Computed values

SnGe3 in P-4m2 / r2SCAN+rVV10 / E_f 0.05 eV/atom
P2 Ti1 W1 in Imm2 / r2SCAN / E_f -0.88 eV/atom
Ge1 S1 Se1 in P2_1/c / r2SCAN / E_f -0.36 eV/atom
Mg6Al7 in R-3m / r2SCAN / E_f -0.01 eV/atom
ordered PbZr0.4Ti0.6O3 in Pmm2 / r2SCAN / E_f -2.61 eV/atom
Cs1 O8 W2 Y1 in C2/c / r2SCAN / E_f -2.75 eV/atom
Zn2GeSe4 in I-42m / r2SCAN / E_f -0.61 eV/atom
Ca1 Cd8 Se4 Te12 Zn7 in P1 / HSEsol / E_f -0.66 eV/atom
Al3 Nb2 in I4/mmm / r2SCAN / E_f -0.23 eV/atom
In1 N1 O1 Zn1 in Pca2_1 / r2SCAN+rVV10 / E_f -0.87 eV/atom
digallium pentatelluride (Ga2Te5) in I4/m / r2SCAN+rVV10 / E_f -0.29 eV/atom
Ga1 O3 Sn1 in P-31m / r2SCAN / E_f -1.74 eV/atom
Al1 N32 Y32 in P-43m, without spin polarization / r2SCAN / E_f -1.86 eV/atom
ordered Ga0.25Al1.75Ge2O7 in P1 / HSE06 / E_f -2.29 eV/atom
tin telluride (SnTe) in Pnma / r2SCAN+rVV10 / E_f -0.28 eV/atom; vs expt.: SnTe (Fm-3m): formation enthalpy -59.4 kJ/mol
Hg1 Pd1 in P2_13 / r2SCAN / E_f -0.15 eV/atom; vs expt.: Hg1 Pd1 (P4/mmm): formation enthalpy -11.3 kcal/mol
Ca1 Cu3 Ni2 in Cmmm / r2SCAN / E_f -0.11 eV/atom
cesium hydrosulfide (CsSH) in I4/m / r2SCAN+rVV10 / E_f -0.97 eV/atom; vs expt.: CsSH (Pm-3m): formation enthalpy -263 kJ/mol, or -0.909 eV/atom (298 K)
RuSi2 in Cmce / r2SCAN+rVV10 / E_f -0.57 eV/atom; vs expt.: RuSi2 (phase not stated): formation enthalpy -0.231 eV/atom (298 K)
Mo1 O8 V2 in Cmm2 / r2SCAN+rVV10 / E_f -2.31 eV/atom
CuInTeS in Cc / r2SCAN / E_f -0.48 eV/atom
Al8 C4 Cd1 Ni4 Ti12 in F-43m, without spin polarization / r2SCAN / E_f -0.56 eV/atom
LiTi16C8As7 in P-6m2 / r2SCAN / E_f -0.93 eV/atom
Be1 Li1 N1 in P2_1/c / r2SCAN / E_f -1.00 eV/atom